DFT results

| Compound | System | Theory | Remark | Result |
|---|---|---|---|---|
| a-SiO2 with an OH site density of 4.1 sites/nm² | reaction O-H* + HfCl4 → O-HfCl3* + HCl at a full inhibitor layer of butanoic acid (bound by nPrCOOH + OH* → C4H7O2* + H2O; 3.4 per nm²), less one molecule per cell,, 1.45 nm² cell | HSE06-D3(BJ)//r2SCAN+rVV10 | not checked against measurements; an unconfirmed saddle; one patch of a glass that a learned potential made; the slab has a lower form | transition-state energy (relative to the separated reactants) -1.16 eV; activation barrier (from the adsorbed state) 0.58 eV; shift of the transition-state energy by the inhibitor (inhibited less uninhibited surface, each at its best site) -0.43 eV |
| a-Al2O3 with an OH site density of 7.2 sites/nm² | reaction [C5H7O2]* + WCl5 → Cl* + [C5H7O2]WCl4* at a full inhibitor layer of acetylacetone (enol) (bound by Hacac + OH* → C5H7O2* + H2O; 3.6 per nm²), less one molecule per cell,, 1.11 nm² cell | rev-vdW-DF2//r2SCAN+rVV10 | not checked against measurements; a surface atom is drawn up, over an unknown barrier; from a constrained structure, not a true saddle; one patch of a glass that a learned potential made; the slab has a lower form | transition-state energy (relative to the separated reactants) -0.59 eV; activation barrier (from the adsorbed state) 0.35 eV |
| clean Ru(0001) | reaction Ru(cymene)(chd) → Ru(cymene)* + chd* (Ru(cymene)(chd) = (1,3-cyclohexadiene)(p-cymene)ruthenium), 1.01 nm² cell | r2SCAN+rVV10 | this method missed its lab check on barriers; a higher saddle may lie on the way; crowded by its periodic images | transition-state energy (relative to the separated reactants) -2.81 eV; largest barrier from a minimum on the path itself 0.86 eV |
| clean Mo(110) | reaction [C4H9S]* + MoCl5 → Cl* + [C4H9S]MoCl4* at a full inhibitor layer of butanethiol (bound by BuSH → C4H9S* + ½ H2; 5.9 per nm²), less one molecule per cell,, 1.54 nm² cell | rev-vdW-DF2//r2SCAN+rVV10 | not checked against measurements; the top may be a constrained point on the way into the layer | transition-state energy (relative to the separated reactants) -1.15 eV |
| a-Ta2O5 with an OH site density of 4.7 sites/nm² | reaction O-H* + Hf(NMe2)4 → O-Hf(NMe2)3* + HNMe2 (Hf(NMe2)4 = tetrakis(dimethylamido)hafnium) at a full inhibitor layer of butylphosphonic acid (bound by BuPO3H2 + OH* → PC4H10O3* + H2O; 4.7 per nm²), less one molecule per cell,, 1.27 nm² cell | optB88-vdW//r2SCAN+rVV10 | not checked against measurements; a lower path may exist; from a constrained structure, not a true saddle; one patch of a glass that a learned potential made; the reference layer relaxed to a lower form; the slab has a lower form | transition-state energy (relative to the separated reactants) 4.06 eV; activation barrier (from the adsorbed state) 5.25 eV |
| AlN(0001) surface terminated by NH2 on three quarters of the top Al and by NH3 on the remaining quarter | reaction N-H* + Mo(C6H6)2 → N-Mo(C6H6)(C6H6·H)*, 1.00 nm² cell | rev-vdW-DF2//r2SCAN+rVV10 | r2SCAN+rVV10 missed its lab check on barriers; a lower path may exist; a structure isn't fully relaxed; the polar slab has an unscreened field | transition-state energy (relative to the separated reactants) 2.89 eV |
| amorphous carbon-doped silicon oxide (SiCOH) with a methyl/Si molar ratio of unity (represented by Si22C22O33H66) | reaction Si-CH3 + NH3 → Si-NH2 + CH4 of one molecule with one Si-CH3 bond, at one 1.84 Å bond picked for a low transition state, with the attacked Si bonded to 3 O and 1 C, and the leaving C to 3 H and 1 Si at angles of 111°, 111° and 112° to the bond | r2SCAN+rVV10 | barely checked against measurements; the glass is a bond-switching model; probably about 0.2 eV too low, to judge by coupled cluster on molecules | transition-state energy (relative to the free gas and the empty glass) 1.67 eV; activation barrier (from the molecule's lowest state beside the bond) 1.99 eV |
| amorphous HfO2 with 6.7 OH per nm² | reaction O-[C6H11]* + HfCl4 → O-HfCl3* + [C6H11]Cl at a full inhibitor layer of 3-hexyne (bound by hexyne + H* → C6H11*; 2.5 per nm²), 1.19 nm² cell | optB88-vdW//r2SCAN+rVV10 | not checked against measurements; from a constrained structure, not a true saddle; one patch of a glass that a learned potential made | transition-state energy (relative to the separated reactants) 0.48 eV; activation barrier (from the adsorbed state) 1.88 eV |
| m-ZrO2(-111) hydroxylated with 4.5 bridging OH nm⁻² | reaction O-H* + Hf(NMe2)4 → O-Hf(NMe2)3* + HNMe2 (Hf(NMe2)4 = tetrakis(dimethylamido)hafnium) at a full inhibitor layer of ethanol (bound by EtOH + OH* → C2H5O* + H2O; 4.5 per nm²), less one molecule per cell,, 1.33 nm² cell | HSE06-D3(BJ)//r2SCAN+rVV10 | not checked against measurements | transition-state energy (relative to the separated reactants) -1.19 eV; activation barrier (from the adsorbed state) 0.07 eV; shift of the transition-state energy by the inhibitor (inhibited less uninhibited surface, each at its best site) 1.52 eV; reaction energy (from the separated reactants to the adsorbed products) -2.22 eV; reaction energy (from the separated reactants to the separated products) -1.49 eV |
| bare NiAl(110) | reaction MoO2Cl2 → MoOCl2* + O*, 0.92 nm² cell | rev-vdW-DF2//r2SCAN+rVV10 | r2SCAN+rVV10 missed its lab check on barriers; other bonds change too | transition-state energy (relative to the separated reactants) -1.64 eV |
| clean W(110) | reaction HfCp(NMe2)3 → C11H22HfN3* + H* (by C-H scission; HfCp(NMe2)3 = (cyclopentadienyl)tris(dimethylamido)hafnium) at a full inhibitor layer of bis(dimethylamino)dimethylsilane (bound by SiMe2(NMe2)2 → SiC4H12N* + C2H6N*; 1.3 per nm²), 1.48 nm² cell | rev-vdW-DF2//r2SCAN+rVV10 | not checked against measurements; the inhibitors move aside, over an unknown barrier | transition-state energy (relative to the separated reactants) 0.93 eV; activation barrier (from the adsorbed state) 1.55 eV; shift of the transition-state energy by the inhibitor (inhibited less uninhibited surface, each at its best site) 3.60 eV; reaction energy (from the separated reactants to the adsorbed products) 0.07 eV |
| a-Si3N4 surface bearing 4.3 NH2 groups and 4.3 NH groups per nm² | reaction [C4H8O]* + Ru(PhEt)(Et-chd) → [C4H8O]Ru(PhEt)* + Et-chd (Ru(PhEt)(Et-chd) = (1-ethyl-1,4-cyclohexadiene)(ethylbenzene)ruthenium) at a full inhibitor layer of butanal (bound by butanal → C4H8O*; 0.9 per nm²), 1.16 nm² cell | HSE06-D3(BJ)//r2SCAN+rVV10 | not checked against measurements; a spectator ligand has slipped on or left its metal; from a constrained structure, not a true saddle; its edge-sharing tetrahedra may be unusually reactive; one patch of a glass that a learned potential made; the constraint may raise the top; the slab has a lower form | transition-state energy (relative to the separated reactants) 2.75 eV; activation barrier (from the adsorbed state) 3.93 eV |